First-principles data

Formula, Space group, Case, Method, Remark, Result
α-cristobalite SiO2(101) with a single-silanol density of 4.9 nm⁻², -, "band of the Ru-C stretch of C bonded to O and Ru (one mode per cell) at the reacting site after the step O-Ru(C5H5)(CO)2* + H2O → O-Ru(OH)(CO)2* + CpH (earlier: RuCpEt(CO)2 binds at O-H and loses Et as C2H6), 1.6 nm² cell", rev-vdW-DF2, such values missed their lab check in r2SCAN+rVV10; the product may have lower forms, harmonic wavenumber 569 cm-1
"hydroxylated hexagonal La2O3(0001), with 10.0 OH per nm²", -, "loss peak (mostly the O-H stretch of weakly hydrogen-bonded OH bonded to three La) in the infrared difference spectrum (after less before, reacting groups only, field normal to the surface, 20 cm-1 line width) of the step O-H* + HfCl4 → O-HfCl3* + HCl, 1.2 nm² cell", r²SCAN+rVV10, such values missed their lab check in r2SCAN+rVV10; one of several forms of this termination; the product may have lower forms, harmonic wavenumber 3719 cm-1
amorphous InGaZnO4 with 6.9 OH per nm², -, "band of the O-H stretch of OH bonded to Ga (one mode per cell) at the reacting site after the step O-HfCl3* + H2O → O-HfCl2(OH)* + HCl (earlier: HfCl4 binds at O-H and loses Cl as HCl), 1.2 nm² cell", r²SCAN+rVV10, "such values missed their lab check in r2SCAN+rVV10; one small patch, and a learned potential made the glass; other bonds also changed, which the equation doesn't show; the product may have lower forms", harmonic wavenumber 3803 cm-1; anharmonic wavenumber (Morse estimate) 3617 cm-1; harmonic wavenumber with D in place of H 2769 cm-1
bixbyite In2O3, -, "O(i)–Zr(In) complex, charge -1, C1 symmetry, local vibrational mode: the 2nd highest of 5", r2SCAN, "its lab check passed, but had no case like this", "harmonic wavenumber 685 cm-1; harmonic wavenumber (80-site cell, one k-point) 709 cm-1; harmonic wavenumber (¹⁸O in place of ¹⁶O at the defect's O) 681 cm-1"
"Si0.5Ge0.5(100), with OH on each dimer's Si and H on its Ge, on alternate sides of the row", -, "loss peak (mostly the O-H stretch of OH bonded to Si) in the infrared difference spectrum (after less before, reacting groups only, field normal to the surface, 20 cm-1 line width) of the step O-H* + Hf(NMe2)4 → O-Hf(NMe2)3* + HNMe2, 1.2 nm² cell", r²SCAN+rVV10, one random arrangement of the alloy; the product may have lower forms, harmonic wavenumber 3804 cm-1
"NH2/H-terminated AlN(10-10) (one NH2 on each surface Al, one H on each surface N)", -, "band of the bend of NH bonded to Al and Hf (mixed with the Hf-N stretch of NH bonded to Al and Hf; the higher in wavenumber of 2 such; one mode per cell) at the reacting site after the step N-H* + HfCl4 → N-HfCl3* + HCl, 0.9 nm² cell", r²SCAN+rVV10, noisy force constants; the product may have lower forms, harmonic wavenumber 978 cm-1
bare Ir(111), -, "band of the antisymmetric Pt-C stretch of CH3 bonded to Pt (2 modes per cell) at the reacting site after the step Pt(MeCp)Me3 → C9H15Pt* + H* (Pt(MeCp)Me3 dissociates at a C-H bond of the ring's methyl), 1.0 nm² cell", r²SCAN+rVV10, such values missed their lab check in r2SCAN+rVV10; the product may have lower forms, harmonic wavenumber (intensity-weighted mean) 554 cm-1; harmonic wavenumber with D in place of H 507 cm-1
"hydroxylated m-HfO2(-111) surface (OH coverage: 2.3 nm⁻² terminal, 2.3 nm⁻² bridging)", -, "band of the O-H stretch of OH bonded to Hf (one mode per cell) at the reacting site before the step O-H* + Si2Cl6 → O-Si(SiCl3)Cl2* + HCl (SiCl3 = trichlorosilyl), 1.3 nm² cell", r²SCAN+rVV10, such values missed their lab check in r2SCAN+rVV10, harmonic wavenumber 3809 cm-1; anharmonic wavenumber (Morse estimate) 3623 cm-1; harmonic wavenumber with D in place of H 2772 cm-1
β-Si3N4(0001) with 6.0 NH2 and 6.0 NH per nm², -, "band of the antisymmetric N-H stretch of weakly hydrogen-bonded NH2 bonded to Hf and Si (one mode per cell) at the reacting site before the step N-H* + N-HfCl3* → (N)2HfCl2* + HCl (earlier: HfCl4 binds at N-H and loses Cl as HCl), 1.5 nm² cell", r²SCAN+rVV10, such values missed their lab check in r2SCAN+rVV10, harmonic wavenumber 3559 cm-1; harmonic wavenumber with D in place of H 2623 cm-1
hexagonal GaN, -, "Sc(Ga)–B(Ga) complex, charge +1, Cs symmetry, local vibrational mode: the 3rd highest of 8, mostly of atoms other than the defect's B", PBEsol at r²SCAN's lattice, -, harmonic wavenumber 807 cm-1
cubic Y2O3, -, "v(Y)–N(O) complex, charge +1, C1 symmetry, local vibrational mode: the 3rd highest of 3 found about its light atoms", HSE06 at r²SCAN's lattice, "its lab check passed, but had no case like this; the defect has a further local mode, which wasn't calculated; may lie within the host's longitudinal optical band", harmonic wavenumber 665 cm-1
InAs(110) (bare), -, "band of the antisymmetric Mo-O stretch of O bonded to In and Mo (one mode per cell) at the reacting site after the step MoO2Cl2 → MoO2Cl* + Cl*, 1.6 nm² cell", PBEsol, the product may have lower forms, harmonic wavenumber 859 cm-1
hydroxylated m-ZrO2(001) with 7.5 bridging OH/nm², -, "band of the O-H stretch of OH bonded to two Zr (one mode per cell) at the reacting site after the step O-H* + HfCl4 → O-HfCl3* + HCl, 1.1 nm² cell", r²SCAN+rVV10, such values missed their lab check in r2SCAN+rVV10; the product may have lower forms, harmonic wavenumber 3812 cm-1; anharmonic wavenumber (Morse estimate) 3624 cm-1; harmonic wavenumber with D in place of H 2775 cm-1
2H-MoS2, "P63/mmc, No. 194", "O(S)–N(S) complex, 2H polytype, at the measured lattice, charge -1, C3v symmetry, local vibrational mode: the highest of 3, shared by the defect's N and O", RPBE, -, harmonic wavenumber 666 cm-1
sphalerite ZnTe, -, "P(Te)–Al(Zn) complex, charge 0, C3v symmetry, local vibrational mode: the highest of 6 found about its light atoms, shared by the defect's Al and P", PBEsol at r²SCAN's lattice, "the defect has a further local mode, which wasn't calculated; further local modes may be missing", "harmonic wavenumber (64-site cell, one k-point) 402 cm-1"
2×1-reconstructed (100) face of germanium with each row consisting of identically oriented SH–Ge–Ge–H dimers, -, "band of the S-H stretch of weakly hydrogen-bonded SH bonded to Ge (2 modes per cell) at the reacting site before the step S-H* + MoO2Cl2 → S-MoO2Cl* + HCl, 1.3 nm² cell", rev-vdW-DF2, -, harmonic wavenumber (intensity-weighted mean) 2491 cm-1
clean Ru(0001), -, "band of the Ru-C stretch of CH2 bonded to C and Ru (mixed with the skeletal bend at CH bonded to two C, Pt and Ru; one mode per cell) at the reacting site after the step Pt(MeCp)Me3 → C9H15Pt* + H* (Pt(MeCp)Me3 dissociates at a C-H bond of the ring's methyl), 1.0 nm² cell", r²SCAN+rVV10, such values missed their lab check in r2SCAN+rVV10; the product may have lower forms, harmonic wavenumber 466 cm-1; harmonic wavenumber with D in place of H 440 cm-1
clean Si0.75Ge0.25(001)-(2×1) surface, -, "band of the antisymmetric As-H stretch of AsH2 bonded to Si (one mode per cell) at the reacting site after the step AsH3(g) → AsH2* + H* (at the two atoms of one dimer (bare Si and bare Si)), 2.4 nm² cell", rev-vdW-DF2, the product may have lower forms, harmonic wavenumber 2055 cm-1
rock-salt MgO, -, "Ga(Mg)–B(Mg) complex, charge 0, Cs symmetry, local vibrational mode: the 3rd highest of 3, mainly a stretch of Ga-B", RPBE at r²SCAN's lattice, "its lab check passed, but had no case like this; may lie within the host's longitudinal optical band", harmonic wavenumber 705 cm-1
bare Mo(110), -, "band of the antisymmetric C-H stretch of CH2 bonded to C and three Mo (one mode per cell) at the reacting site before the step Et* → CH2=CH2* + H* (earlier: Et is adsorbed alone), 1.1 nm² cell", r²SCAN+rVV10, such values missed their lab check in r2SCAN+rVV10, harmonic wavenumber 2682 cm-1; harmonic wavenumber with D in place of H 1983 cm-1
wurtzite ZnO, -, "Na(Zn)–N(O) complex, charge +2, C1 symmetry, local vibrational mode: the 2nd highest of 2, mostly of atoms other than the defect's N, in a phonon gap", r2SCAN, "its lab check passed, but had no case like this", harmonic wavenumber 365 cm-1; harmonic wavenumber (¹⁵N in place of ¹⁴N at the defect's N) 364 cm-1
beta-Ga2O3, "C2/m, No. 12", "O(i)–Si(Ga) complex, charge +1, at a 4-fold site of Ga and a 3-fold site of O, Cs symmetry, local vibrational mode: the 3rd highest of 5", HSE06 at r²SCAN's lattice, "its lab check passed, but had no case like this", harmonic wavenumber 946 cm-1
ZrSiO4, I41/amd, "interstitial H, charge -1, C2h symmetry, local vibrational mode: the highest of 2", RPBE at r²SCAN's lattice, "rough, as the stretch pulls hard on its neighbours", harmonic wavenumber 2139 cm-1
zinc-blende GaP, "F-43m, No. 216", "O(P)–Mg(Ga) complex, charge -2, Cs symmetry, local vibrational mode: the 2nd highest of 4, shared by the defect's O and Mg", RPBE at r²SCAN's lattice, -, "harmonic wavenumber (64-site cell, one k-point) 492 cm-1"
zinc-blende GaAs, F-43m, "As on Ga's site next to Si on Ga's site, charge +1, Cs symmetry, local vibrational mode: the 2nd highest of 3", PBEsol at r²SCAN's lattice, the cell may be too small, "harmonic wavenumber (64-site cell, one k-point) 373 cm-1"
zinc-blende AlAs, "F-43m, No. 216", "Si(Al)–C(As) complex, charge 0, C3v symmetry, local vibrational mode: the 4th highest of 5 found about its light atoms, 2-fold degenerate, in a phonon gap", r2SCAN, "its lab check passed, but had no case like this; further local modes may be missing", harmonic wavenumber 261 cm-1; harmonic wavenumber (³⁰Si in place of ²⁸Si at the defect's Si) 261 cm-1; harmonic wavenumber (¹³C in place of ¹²C at the defect's C) 260 cm-1